Computed values

We ran r2SCAN on P substituting for Co at the coincidence interface of B20 CoSi(001) with Ti-terminated TiN(111) (substituting on the most open Co site, one solute atom per 1.15 nm², matched at 6:15 surface cells, rotated by 0°, TiN strained by 1.5% and -2.4%) (remark: not checked against measurements; an idealized interface, with no sites tried inside the TiN; the host has moments that may be an artifact; the interface was relaxed in a higher electronic state) and found that its segregation energy relative to a substitutional site in bulk CoSi (negative = favorable segregation) is -3.33 eV. We ran PBEsol on Cl on the Si sublattice at the coincidence-site interface of B20 CoSi(001) and O-terminated α-quartz SiO2(0001) (one solute atom per 1.54 nm², matched at 8:7 surface cells, rotated by 0°, SiO2 strained by 2.9% and 1.8%) (remark: not checked against measurements; an idealized interface, with no sites tried inside the SiO2; the partner has distorted; the host has moments that may be an artifact; the interface was relaxed in a higher electronic state; the solute relaxes over 1 Å off that site) and found that its solute binding energy at the most stable site relative to a substitutional site in bulk CoSi, negative if bound is -4.15 eV.